Calculated properties

Compound, Space group, System, Theory, Remark, Surface energy [J m-2]
MgHf2Ir3, P4/mmm, "(110) surface, 8.9 Å film", r2SCAN meta-GGA, -, 1.94
CMgN₂, I4̄2d, "(110) face, 6.3 Å film", vdW-DF2, doubtful: it includes the strain energy of another functional's geometry, 0.53
MnNi3, I4/mmm, "(100) surface, 3.5 Å film", r2SCAN meta-GGA, not the ground state; doubtful: it includes the strain energy of another functional's geometry, 2.12
Ba₂PtSi, R3m, "(112̄0) face, 6.5 Å film", BEEF-vdW, doubtful: it includes the strain energy of another functional's geometry, 0.52